We ran ωB97X-D3(BJ) on the gas-phase reaction MoCl5 + Si(NH2)3 → MoCl4 + SiCl(NH2)3 (second reactant: a molecular model of a K centre, which is a threefold Si with an unpaired electron; surface modeled: silicon nitride) (remark: the pair has a much lower bound form, so the molecule may stay on the site instead) and found that its ΔS of reaction at 1 bar and 298 K is -14.1 J/(mol K) and its reaction zero-point energy change ΔE<sub>ZPE</sub> is 4.3 kJ mol⁻¹.

When the reaction of IrCl3 with SiH4 to form Ir(SiH3)Cl2 and HCl in the gas phase is calculated with ωB97X-D3(BJ), the ΔS of reaction at 1 bar and 298 K is 9.2 J/(mol K) and the reaction zero-point energy change ΔE<sub>ZPE</sub> is -0.5 kJ mol⁻¹.

When the gas-phase formation of MoO<sub>2</sub>(SiH<sub>3</sub>)F and SiH<sub>3</sub>F from MoO<sub>2</sub>F<sub>2</sub> and Si<sub>2</sub>H<sub>6</sub> by silylation is calculated with ωB97X-D3(BJ) (remark: a species has a lower, rearranged form), the ΔS of reaction at 1 bar and 298 K is 13.4 J/(mol K) and the reaction zero-point energy change ΔE<sub>ZPE</sub> is 1.5 kJ mol⁻¹.

When the gas-phase reaction Hf(CH3)2Cp2 + cyclo[NHSiH2NHSiH2] → Hf(NHSiH2NHSiH2CH3)(CH3)Cp2 (second reactant: a molecular model of a silazane ring of two Si; surface modeled: silicon nitride) is calculated with ωB97X-D3(BJ) (remark: a structure keeps a stray imaginary mode), the ΔS of reaction at 1 bar and 298 K is -175.4 J/(mol K) and the reaction zero-point energy change ΔE<sub>ZPE</sub> is 9.9 kJ mol⁻¹.

When the gas-phase silylation WF6 + SiHCl3 → W(SiCl3)F5 + HF is calculated with ωB97X-D3(BJ), the ΔS of reaction at 1 bar and 298 K is 5.0 J/(mol K) and the reaction zero-point energy change ΔE<sub>ZPE</sub> is -3.2 kJ mol⁻¹.

When the vapor-phase ligand metathesis of SiCl<sub>4</sub> with SiH(CH<sub>3</sub>)<sub>3</sub> giving SiHCl<sub>3</sub> and SiCl(CH<sub>3</sub>)<sub>3</sub> is calculated with ωB97X-D3(BJ), the ΔS of reaction at 1 bar and 298 K is 13.8 J/(mol K) and the reaction zero-point energy change ΔE<sub>ZPE</sub> is 1.3 kJ mol⁻¹.

When H + RuCl4 → HCl + RuCl3 (abstraction, gas phase) is calculated with ωB97X-D3(BJ) (remark: a ground state's spin is unsure), the ΔS of reaction at 1 bar and 298 K is 63.2 J/(mol K) and the reaction zero-point energy change ΔE<sub>ZPE</sub> is 13.6 kJ mol⁻¹.

When the gas-phase reaction MoH2Cp2 + C6H5OH → MoH(OC6H5)Cp2 + H2 (second reactant: a molecular model of a phenolic hydroxyl; surface modeled: an oxidised carbon mask, or a resist) is calculated with ωB97X-D3(BJ), the ΔS of reaction at 1 bar and 298 K is -57.8 J/(mol K) and the reaction zero-point energy change ΔE<sub>ZPE</sub> is -18.2 kJ mol⁻¹.

When the gas-phase formation of Sn(SiHCl<sub>2</sub>)Cl<sub>3</sub> and HCl from SnCl<sub>4</sub> and SiH<sub>2</sub>Cl<sub>2</sub> by silylation is calculated with ωB97X-D3(BJ), the ΔS of reaction at 1 bar and 298 K is 1.2 J/(mol K) and the reaction zero-point energy change ΔE<sub>ZPE</sub> is -5.6 kJ mol⁻¹.

When the gas-phase protolysis CoCp(CO)2 + HI → CoI(CO)2 + CpH is calculated with ωB97X-D3(BJ), the ΔS of reaction at 1 bar and 298 K is 59.1 J/(mol K) and the reaction zero-point energy change ΔE<sub>ZPE</sub> is 2.6 kJ mol⁻¹.

When the vapor-phase conversion of VOCl<sub>3</sub> and SiH<sub>3</sub> into VOCl<sub>2</sub> and SiH<sub>3</sub>Cl by an abstraction mechanism is calculated with ωB97X-D3(BJ), the ΔS of reaction at 1 bar and 298 K is 18.8 J/(mol K) and the reaction zero-point energy change ΔE<sub>ZPE</sub> is 6.6 kJ mol⁻¹.

We ran ωB97X-D3(BJ) on the gas-phase reaction NbCl<sub>5</sub> + HCOOH → Nb(HCOO)Cl<sub>4</sub> + HCl and found that its ΔS of reaction at 1 bar and 298 K is -23.0 J/(mol K) and its reaction zero-point energy change ΔE<sub>ZPE</sub> is -10.6 kJ mol⁻¹.